Simulation summary

DFT-LDA gives ZnSnCl6 in R-3 a CBM effective mass of 0.40 m_0.
rMGGAC gives FrCsAgTlCl6 in F-43m a CBM effective mass of 0.30 m_0.
DFT (r2SCAN) gives Rb2K2Sr3CaBi4 in Fmm2 a CBM effective mass of 0.19 m_0.
DFT (r2SCAN) gives Cs4Au4Se2TeS in Imm2 a CBM effective mass of 0.41 m_0.